Simulation summary

1. FrGaSSe (100) in P1̄, 11.1 Å thin film: HSE mean distance to the closest neighbouring atom 2.639 Å, distance between the top and bottom atomic planes of the slab 10.31 Å, shortest interatomic distance 2.224 Å
2. Ti2Al3 in I4/mmm, (100) surface, 8.3 Å film: r²SCAN mean distance to the closest neighbouring atom 2.716 Å, distance between the top and bottom atomic planes of the slab 6.769 Å, shortest interatomic distance 2.620 Å
3. AcOSbSe₂ in P4/nmm, isolated sheet, layer count 1: r²SCAN+D3(BJ) mean distance to the closest neighbouring atom 2.576 Å, vertical height h between the lowest and highest atoms 11.45 Å, unit cell dimension a 4.144 Å
4. Ca₄Pt₃ (101̄1) in R3̄m, 12.4 Å thin film: r²SCAN mean distance to the closest neighbouring atom 2.871 Å, distance between the top and bottom atomic planes of the slab 11.43 Å, shortest interatomic distance 2.756 Å
5. MgO₄S (110) in I4₁/amd, 4.7 Å thin film: HSE mean distance to the closest neighbouring atom 1.575 Å, distance between the top and bottom atomic planes of the slab 4.149 Å, shortest interatomic distance 1.461 Å
6. Cd₄SSe₄Zn (112̄0) in R3m, 6.3 Å thin film: HSE mean distance to the closest neighbouring atom 2.517 Å, distance between the top and bottom atomic planes of the slab 4.698 Å, shortest interatomic distance 2.394 Å
7. Ta₈Zn (100) in I4/mmm, 9.6 Å thin film: r²SCAN mean distance to the closest neighbouring atom 2.759 Å, distance between the top and bottom atomic planes of the slab 7.762 Å, shortest interatomic distance 2.724 Å
8. N₂TaW (112̄0) in P3m1, 6.0 Å thin film: r²SCAN mean distance to the closest neighbouring atom 1.966 Å, distance between the top and bottom atomic planes of the slab 5.327 Å, shortest interatomic distance 1.881 Å